Simulation summary

At the r²SCAN level, an O atom (bonded to 2 In and 1 Zn; 3.74 Å from the defect) at an O vacancy (charge 0; the missing O was bonded to 1 In, 2 Ga and 1 Zn; nearest metals Ga at 1.5 Å, Ga at 1.7 Å, Zn at 2.2 Å, In at 2.4 Å and Ga at 3.5 Å) in non-crystalline InGaZnO₄ (remark: such values missed their lab check; a learned potential made the glass) shows a ¹⁷O quadrupole coupling constant (C_Q) of 4.67 MHz and a quadrupole asymmetry parameter η of 0.70.